Relaxed structures from a DFT study of the etch step (*Ge)2GeF2 + HF(g) + HF(g) → (*Ge)GeF3 + *GeH + HF(g) (HF breaking the Ge-Ge back bond, with a second HF as the proton's relay; once the site has reacted with 1 HF) on Ge(100)-(2×1), with one H on each dimer atom

They can include metastable forms, forms that only their symmetry keeps from distorting, and reference structures, such as a clean host or a free molecule. Many lattices were held, and may come from another functional. Learned potentials proposed many of the starting structures, and made any amorphous part.

A slab (4 F, 56 Ge and 26 H atoms), relaxed in r2SCAN+rVV10 with the first 32 atoms held:
86
Lattice="11.3135 0 0 0 11.3135 0 0 0 27.5" pbc="T T F"
H 3.677 0.849 6.007
H 9.331 0.846 6
H 4.808 1.98 6.007
H 10.467 1.982 6
H 0.846 3.674 6
H 6.505 3.677 6.007
H 1.982 4.811 6
H 7.637 4.808 6.007
H 3.674 6.503 6
H 9.334 6.505 6.007
H 4.811 7.639 6
H 10.465 7.637 6.007
H 0.849 9.334 6.007
H 6.503 9.331 6
H 1.98 10.465 6.007
H 7.639 10.467 6
Ge 2.828 0 6.937
Ge 8.485 0 6.937
Ge 0 2.828 6.937
Ge 5.657 2.828 6.937
Ge 2.828 5.657 6.937
Ge 8.485 5.657 6.937
Ge 0 8.485 6.937
Ge 5.657 8.485 6.937
Ge 1.414 1.414 8.352
Ge 7.071 1.414 8.352
Ge 4.243 4.243 8.352
Ge 9.899 4.243 8.352
Ge 1.414 7.071 8.352
Ge 7.071 7.071 8.352
Ge 4.243 9.899 8.352
Ge 9.899 9.899 8.352
Ge 11.292 0.022 9.763
Ge 2.825 2.846 9.767
Ge 8.513 2.8 9.766
Ge 0.009 5.641 9.757
Ge 5.627 5.684 9.762
Ge 2.846 8.466 9.766
Ge 8.469 8.488 9.765
Ge 5.671 11.31 9.757
Ge 4.269 1.435 11.135
Ge 7.067 4.245 11.082
Ge 9.893 7.053 11.128
Ge 1.412 9.902 11.099
Ge 1.412 4.247 11.221
Ge 7.067 9.904 11.213
Ge 9.908 1.414 11.27
Ge 4.233 7.067 11.269
Ge 2.836 0.003 12.466
Ge 5.701 2.865 12.519
Ge 8.473 5.603 12.495
Ge 0.007 8.478 12.473
Ge 0.035 2.849 12.703
Ge 2.772 5.663 12.71
Ge 5.647 8.529 12.685
Ge 8.471 11.285 12.687
Ge 1.497 1.335 14.018
Ge 7.021 1.451 14.019
Ge 4.207 4.115 14.008
Ge 9.861 4.3 14.034
Ge 7.215 7.097 13.957
Ge 9.98 9.831 14.006
Ge 4.149 9.972 14.032
Ge 1.322 7.156 14.059
Ge 5.567 5.778 15.161
Ge 5.145 0.505 15.286
Ge 3.356 2.245 15.331
Ge 10.774 6.186 15.314
Ge 9.043 7.98 15.303
Ge 2.288 9.021 15.31
Ge 0.523 10.792 15.275
Ge 8.542 2.768 15.394
F 4.456 7.022 15.745
H 9.53 1.781 16.054
F 2.296 5.194 16.399
H 7.798 3.507 16.519
H 5.533 0.13 16.733
H 8.594 8.363 16.729
H 0.12 11.196 16.712
H 3.003 2.609 16.784
F 6.049 5.248 16.825
H 11.08 5.827 16.778
H 2.634 8.696 16.774
H 2.887 5.232 17.141
H 4.856 5.217 17.798
F 4.017 5.157 18.258

A slab (4 F, 56 Ge and 26 H atoms), relaxed in r2SCAN+rVV10 with the first 32 atoms held:
86
Lattice="11.3135 0 0 0 11.3135 0 0 0 27.5" pbc="T T F"
H 3.677 0.849 6.007
H 9.331 0.846 6
H 4.808 1.98 6.007
H 10.467 1.982 6
H 0.846 3.674 6
H 6.505 3.677 6.007
H 1.982 4.811 6
H 7.637 4.808 6.007
H 3.674 6.503 6
H 9.334 6.505 6.007
H 4.811 7.639 6
H 10.465 7.637 6.007
H 0.849 9.334 6.007
H 6.503 9.331 6
H 1.98 10.465 6.007
H 7.639 10.467 6
Ge 2.828 0 6.937
Ge 8.485 0 6.937
Ge 0 2.828 6.937
Ge 5.657 2.828 6.937
Ge 2.828 5.657 6.937
Ge 8.485 5.657 6.937
Ge 0 8.485 6.937
Ge 5.657 8.485 6.937
Ge 1.414 1.414 8.352
Ge 7.071 1.414 8.352
Ge 4.243 4.243 8.352
Ge 9.899 4.243 8.352
Ge 1.414 7.071 8.352
Ge 7.071 7.071 8.352
Ge 4.243 9.899 8.352
Ge 9.899 9.899 8.352
Ge 5.678 11.297 9.749
Ge 11.29 0.024 9.761
Ge 2.823 2.846 9.765
Ge 8.516 2.806 9.764
Ge 11.308 5.643 9.779
Ge 5.634 5.685 9.763
Ge 2.857 8.46 9.755
Ge 8.47 8.484 9.77
Ge 4.257 1.401 11.103
Ge 7.052 4.229 11.088
Ge 1.42 9.894 11.073
Ge 1.421 4.251 11.231
Ge 9.849 7.04 11.173
Ge 7.089 9.916 11.22
Ge 9.906 1.421 11.266
Ge 4.248 7.077 11.265
Ge 0.02 8.479 12.449
Ge 5.689 2.803 12.474
Ge 2.828 11.305 12.453
Ge 8.42 5.562 12.574
Ge 0.03 2.848 12.7
Ge 2.815 5.662 12.703
Ge 5.632 8.572 12.688
Ge 8.479 11.31 12.706
Ge 4.264 4.107 13.937
Ge 1.523 1.356 13.995
Ge 7.014 1.469 14.044
Ge 1.354 7.165 14.025
Ge 7.221 7.198 13.988
Ge 10.052 9.881 13.975
Ge 4.162 10.019 14.049
Ge 9.867 4.282 14.072
H 5.32 4.908 14.719
Ge 5.131 0.552 15.328
Ge 3.354 2.308 15.297
Ge 10.81 6.199 15.289
Ge 9.136 8.052 15.27
Ge 2.313 9.027 15.302
Ge 0.571 10.824 15.273
Ge 8.474 2.833 15.443
Ge 6.082 6.795 16.134
H 9.408 1.865 16.202
H 7.674 3.658 16.458
H 2.871 2.713 16.699
F 4.594 6.022 16.72
F 5.73 8.41 16.695
H 8.699 8.436 16.697
H 2.681 8.645 16.748
H 0.15 11.203 16.71
H 5.499 0.158 16.77
H 11.168 5.855 16.75
H 4.981 4.468 17.273
F 7.16 6.147 17.333
F 5.292 3.586 17.365

A slab (4 F, 56 Ge and 26 H atoms), relaxed in r2SCAN+rVV10 with the first 32 atoms held:
86
Lattice="11.3135 0 0 0 11.3135 0 0 0 27.5" pbc="T T F"
H 3.677 0.849 6.007
H 9.331 0.846 6
H 4.808 1.98 6.007
H 10.467 1.982 6
H 0.846 3.674 6
H 6.505 3.677 6.007
H 1.982 4.811 6
H 7.637 4.808 6.007
H 3.674 6.503 6
H 9.334 6.505 6.007
H 4.811 7.639 6
H 10.465 7.637 6.007
H 0.849 9.334 6.007
H 6.503 9.331 6
H 1.98 10.465 6.007
H 7.639 10.467 6
Ge 2.828 0 6.937
Ge 8.485 0 6.937
Ge 0 2.828 6.937
Ge 5.657 2.828 6.937
Ge 2.828 5.657 6.937
Ge 8.485 5.657 6.937
Ge 0 8.485 6.937
Ge 5.657 8.485 6.937
Ge 1.414 1.414 8.352
Ge 7.071 1.414 8.352
Ge 4.243 4.243 8.352
Ge 9.899 4.243 8.352
Ge 1.414 7.071 8.352
Ge 7.071 7.071 8.352
Ge 4.243 9.899 8.352
Ge 9.899 9.899 8.352
Ge 11.286 0.022 9.764
Ge 2.829 2.843 9.764
Ge 8.511 2.797 9.767
Ge 0.005 5.642 9.755
Ge 5.631 5.688 9.761
Ge 2.849 8.469 9.765
Ge 8.469 8.487 9.769
Ge 5.675 11.305 9.762
Ge 4.272 1.432 11.136
Ge 7.066 4.245 11.083
Ge 9.883 7.042 11.134
Ge 1.41 9.902 11.095
Ge 1.408 4.24 11.205
Ge 7.073 9.901 11.228
Ge 9.884 1.393 11.275
Ge 4.255 7.09 11.265
Ge 2.832 0.002 12.464
Ge 5.708 2.861 12.522
Ge 8.464 5.594 12.513
Ge 11.305 8.486 12.466
Ge 0.019 2.835 12.67
Ge 2.784 5.678 12.659
Ge 5.666 8.538 12.721
Ge 8.449 11.275 12.734
Ge 1.469 1.336 13.991
Ge 4.191 4.14 13.963
Ge 9.865 4.265 14.023
Ge 7.223 7.084 14.003
Ge 1.342 7.156 14.008
Ge 9.971 9.8 14.039
Ge 6.997 1.465 14.071
Ge 4.159 10.011 14.051
Ge 5.649 5.654 15.191
Ge 5.082 0.582 15.329
Ge 3.291 2.306 15.292
Ge 10.837 6.129 15.271
Ge 9.103 7.91 15.338
Ge 2.289 9.022 15.283
Ge 0.524 10.787 15.268
Ge 8.638 2.676 15.411
H 9.687 1.61 15.806
F 7.116 9.941 15.856
F 4.543 6.834 16.041
H 6.562 9.455 16.465
H 2.888 2.755 16.713
H 8.078 3.29 16.697
F 6.311 4.948 16.651
H 11.241 5.739 16.711
H 2.622 8.665 16.747
H 0.161 11.177 16.718
H 5.358 0.285 16.814
H 8.758 8.19 16.811
H 5.148 7.91 16.878
F 5.597 8.625 17.348

A slab (4 F, 56 Ge and 26 H atoms), relaxed in r2SCAN+rVV10 with the first 32 atoms held:
86
Lattice="11.3135 0 0 0 11.3135 0 0 0 27.5" pbc="T T F"
H 3.677 0.849 6.007
H 9.331 0.846 6
H 4.808 1.98 6.007
H 10.467 1.982 6
H 0.846 3.674 6
H 6.505 3.677 6.007
H 1.982 4.811 6
H 7.637 4.808 6.007
H 3.674 6.503 6
H 9.334 6.505 6.007
H 4.811 7.639 6
H 10.465 7.637 6.007
H 0.849 9.334 6.007
H 6.503 9.331 6
H 1.98 10.465 6.007
H 7.639 10.467 6
Ge 2.828 0 6.937
Ge 8.485 0 6.937
Ge 0 2.828 6.937
Ge 5.657 2.828 6.937
Ge 2.828 5.657 6.937
Ge 8.485 5.657 6.937
Ge 0 8.485 6.937
Ge 5.657 8.485 6.937
Ge 1.414 1.414 8.352
Ge 7.071 1.414 8.352
Ge 4.243 4.243 8.352
Ge 9.899 4.243 8.352
Ge 1.414 7.071 8.352
Ge 7.071 7.071 8.352
Ge 4.243 9.899 8.352
Ge 9.899 9.899 8.352
Ge 11.287 0.022 9.763
Ge 2.829 2.843 9.764
Ge 8.511 2.797 9.767
Ge 0.004 5.643 9.754
Ge 5.631 5.687 9.761
Ge 2.847 8.47 9.765
Ge 8.468 8.488 9.769
Ge 5.674 11.306 9.763
Ge 4.272 1.434 11.137
Ge 7.066 4.246 11.083
Ge 9.884 7.045 11.133
Ge 1.411 9.903 11.097
Ge 1.407 4.242 11.203
Ge 7.072 9.904 11.228
Ge 9.884 1.392 11.274
Ge 4.253 7.089 11.263
Ge 2.835 0.003 12.465
Ge 5.707 2.865 12.523
Ge 8.465 5.597 12.511
Ge 11.305 8.489 12.467
Ge 0.019 2.835 12.666
Ge 2.782 5.679 12.657
Ge 5.663 8.538 12.717
Ge 8.448 11.278 12.734
Ge 1.47 1.339 13.989
Ge 4.187 4.142 13.963
Ge 9.868 4.268 14.018
Ge 7.22 7.083 13.998
Ge 1.343 7.159 14.007
Ge 9.969 9.802 14.04
Ge 6.999 1.472 14.07
Ge 4.16 10.011 14.053
Ge 5.644 5.657 15.189
Ge 5.084 0.586 15.325
Ge 3.291 2.308 15.292
Ge 10.839 6.13 15.269
Ge 9.101 7.907 15.335
Ge 2.288 9.024 15.285
Ge 0.524 10.791 15.267
Ge 8.645 2.678 15.409
H 9.696 1.61 15.79
F 7.157 9.988 15.857
F 4.548 6.846 16.041
H 6.594 9.492 16.447
F 6.307 4.948 16.646
H 2.888 2.758 16.713
H 8.097 3.29 16.701
H 11.242 5.74 16.709
H 2.616 8.666 16.75
H 0.163 11.186 16.716
H 5.357 0.285 16.81
H 5.166 7.93 16.849
H 8.743 8.181 16.806
F 5.623 8.646 17.311

A slab (4 F, 56 Ge and 26 H atoms), relaxed in r2SCAN+rVV10 with the first 32 atoms held:
86
Lattice="11.3135 0 0 0 11.3135 0 0 0 27.5" pbc="T T F"
H 3.677 0.849 6.007
H 9.331 0.846 6
H 4.808 1.98 6.007
H 10.467 1.982 6
H 0.846 3.674 6
H 6.505 3.677 6.007
H 1.982 4.811 6
H 7.637 4.808 6.007
H 3.674 6.503 6
H 9.334 6.505 6.007
H 4.811 7.639 6
H 10.465 7.637 6.007
H 0.849 9.334 6.007
H 6.503 9.331 6
H 1.98 10.465 6.007
H 7.639 10.467 6
Ge 2.828 0 6.937
Ge 8.485 0 6.937
Ge 0 2.828 6.937
Ge 5.657 2.828 6.937
Ge 2.828 5.657 6.937
Ge 8.485 5.657 6.937
Ge 0 8.485 6.937
Ge 5.657 8.485 6.937
Ge 1.414 1.414 8.352
Ge 7.071 1.414 8.352
Ge 4.243 4.243 8.352
Ge 9.899 4.243 8.352
Ge 1.414 7.071 8.352
Ge 7.071 7.071 8.352
Ge 4.243 9.899 8.352
Ge 9.899 9.899 8.352
Ge 11.293 0.022 9.761
Ge 2.824 2.847 9.765
Ge 8.514 2.8 9.765
Ge 0.009 5.64 9.757
Ge 5.627 5.685 9.761
Ge 2.846 8.466 9.767
Ge 8.469 8.488 9.764
Ge 5.671 11.31 9.757
Ge 4.265 1.434 11.13
Ge 7.068 4.246 11.079
Ge 9.891 7.052 11.126
Ge 1.411 9.903 11.098
Ge 1.412 4.246 11.221
Ge 7.07 9.904 11.212
Ge 9.91 1.413 11.268
Ge 4.234 7.066 11.268
Ge 2.832 0.005 12.464
Ge 5.704 2.859 12.508
Ge 8.474 5.602 12.495
Ge 0.007 8.476 12.47
Ge 0.036 2.844 12.703
Ge 2.777 5.658 12.71
Ge 5.649 8.528 12.682
Ge 8.478 11.282 12.685
Ge 1.499 1.335 14.023
Ge 7.025 1.448 14.008
Ge 4.218 4.108 14.003
Ge 9.864 4.3 14.031
Ge 7.217 7.098 13.957
Ge 9.985 9.83 14.005
Ge 4.148 9.972 14.022
Ge 1.326 7.156 14.054
Ge 5.563 5.784 15.16
Ge 5.152 0.499 15.274
Ge 3.369 2.242 15.328
Ge 10.779 6.185 15.31
Ge 9.047 7.978 15.3
Ge 2.293 9.018 15.307
Ge 0.528 10.788 15.277
Ge 8.495 2.812 15.391
F 4.419 7.047 15.64
H 9.439 1.868 16.166
H 7.683 3.611 16.427
F 2.319 5.202 16.374
H 5.544 0.108 16.716
H 8.595 8.355 16.728
H 0.121 11.186 16.715
H 3.022 2.613 16.78
H 11.085 5.83 16.775
H 2.638 8.69 16.771
F 5.969 5.348 16.87
H 2.866 5.418 17.122
H 4.772 5.556 17.819
F 3.929 5.629 18.269

A slab (3 F, 56 Ge and 25 H atoms), relaxed in r2SCAN+rVV10 with the first 32 atoms held:
84
Lattice="11.3135 0 0 0 11.3135 0 0 0 27.5" pbc="T T F"
H 3.677 0.849 6.007
H 9.331 0.846 6
H 4.808 1.98 6.007
H 10.467 1.982 6
H 0.846 3.674 6
H 6.505 3.677 6.007
H 1.982 4.811 6
H 7.637 4.808 6.007
H 3.674 6.503 6
H 9.334 6.505 6.007
H 4.811 7.639 6
H 10.465 7.637 6.007
H 0.849 9.334 6.007
H 6.503 9.331 6
H 1.98 10.465 6.007
H 7.639 10.467 6
Ge 2.828 0 6.937
Ge 8.485 0 6.937
Ge 0 2.828 6.937
Ge 5.657 2.828 6.937
Ge 2.828 5.657 6.937
Ge 8.485 5.657 6.937
Ge 0 8.485 6.937
Ge 5.657 8.485 6.937
Ge 1.414 1.414 8.352
Ge 7.071 1.414 8.352
Ge 4.243 4.243 8.352
Ge 9.899 4.243 8.352
Ge 1.414 7.071 8.352
Ge 7.071 7.071 8.352
Ge 4.243 9.899 8.352
Ge 9.899 9.899 8.352
Ge 5.674 11.301 9.741
Ge 11.292 0.023 9.761
Ge 2.817 2.849 9.765
Ge 8.519 2.804 9.763
Ge 11.31 5.643 9.782
Ge 5.631 5.685 9.762
Ge 2.855 8.461 9.761
Ge 8.47 8.485 9.768
Ge 4.249 1.398 11.096
Ge 7.051 4.224 11.081
Ge 1.41 9.89 11.085
Ge 1.431 4.263 11.242
Ge 9.845 7.037 11.17
Ge 7.083 9.923 11.205
Ge 9.913 1.422 11.268
Ge 4.248 7.076 11.268
Ge 5.688 2.794 12.459
Ge 0.008 8.471 12.461
Ge 2.821 11.31 12.457
Ge 8.412 5.563 12.564
Ge 0.033 2.856 12.705
Ge 2.829 5.667 12.731
Ge 5.643 8.577 12.669
Ge 8.486 11.297 12.694
Ge 4.287 4.092 13.947
Ge 1.516 1.361 14.011
Ge 7.017 1.452 14.015
Ge 1.35 7.168 14.038
Ge 7.213 7.193 13.976
Ge 10.033 9.867 13.991
Ge 4.151 10 14.035
Ge 9.857 4.287 14.066
H 5.38 4.803 14.775
Ge 5.146 0.521 15.299
Ge 3.38 2.287 15.292
Ge 10.801 6.198 15.293
Ge 9.104 8.034 15.285
Ge 2.295 9.038 15.308
Ge 0.553 10.828 15.27
Ge 8.432 2.852 15.423
F 4.044 6.578 15.838
Ge 5.78 6.805 15.91
H 9.324 1.928 16.279
H 7.569 3.707 16.367
H 5.524 0.135 16.742
H 2.989 2.711 16.722
F 5.773 8.382 16.67
H 8.657 8.386 16.718
H 0.13 11.211 16.706
H 11.159 5.837 16.75
H 2.639 8.71 16.77
F 6.251 5.762 17.212
